Computed values

We ran DFT (PBEsol) on the (001) surface of Pt2Ni5 (C2/m) (11.3 Å film) and found that its magnetic moment per atom is 0.60 μ_B/atom. We ran DFT (r2SCAN) on a 2D slab of CoBr$_2$ (cobalt bromide) (P$\bar{3}$m1, #164) (1 layer) and found that its magnetic moment per atom is 1.00 μ_B/atom. When the (100) surface of Cs2RhF4Cl2 (I4/mmm) (10.4 Å film) is calculated with DFT (PBEsol), the magnetic moment per atom is 0.11 μ_B/atom. When the (110) surface of NdCu2In (Fm-3m) (4.7 Å film) is calculated with TM, the magnetic moment per atom is 0.96 μ_B/atom. When the (110) surface of Ba2PoMnO6 (Fm-3m) (5.8 Å film) is calculated with HSE12 (remark: not the ground state), the magnetic moment per atom is 0.30 μ_B/atom. When Co$_3$NiCu$_3$ (R3m, #160) is calculated with DFT (r2SCAN), the magnetic moment per atom is 0.88 μ_B/atom. We ran hybrid DFT (HSE06) on the (10$\bar{1}$1) face of corundum-type vanadium(III) oxide (6.0 Å film) and found that its magnetic moment per atom is 0.80 μ_B/atom. When the (311) face of L12 trinickel aluminide (5.3 Å film) is calculated with DFT-LDA, the magnetic moment per atom is 0.17 μ_B/atom.